When the etch step (*Si)(*SiH)2SiF + HF(g) + HF(g) → (*Si)(*SiH)SiF2 + *SiH2 + HF(g) (HF breaking the Si-Si chain bond, with a second HF as the proton's relay) on H-Si(110) surface with each top Si atom singly terminated (A_cell = 1.25 nm²) is calculated with r2SCAN+rVV10 (remark: its k-points omit Γ, so the gap may be too wide), the E_LUMO of the reacted slab (E_vac = 0, any gas product removed) is -3.45 eV.
When the process e⁻ + RhI(CO)3 → RhI(CO)2⁻ + CO (DEA, gas phase) is calculated with r2SCAN-D4//ωB97X-D3(BJ) (remark: not checked against measurements), the Eth (thermochemical, 0 K) is -0.95 eV.